Task: estimate the r2SCAN+rVV10 result for Be2Cl8NpTl (R-3, #148).
Answer: hole mass (along c) 35 m_e

Task: estimate the DFT-r2SCAN result for Cu2S4SnTl2 (Ibam, #72).
Answer: hole mass (along a) 0.47 m_e, hole mass (along c) 0.80 m_e and hole mass (along b) 3.0 m_e